{"formula": "monoclinic HfO2", "case": "Zr-H pair (Zr_Hf–H_i), total spin moment of 0 μB in the +1 charge state and 1 μB in the 0 charge state", "xc": "HISS + one-dimensional multiphonon theory with HSE06 coupling", "remark": "one charge is never the lowest (negative U); near or past the s-wave limit, so it only shows fast capture; such values missed their lab check badly, and real capture can be far faster", "direct nonradiative multiphonon electron capture cross section at T = 300 K, initial charge state +1 [cm²]": 8.3e-13}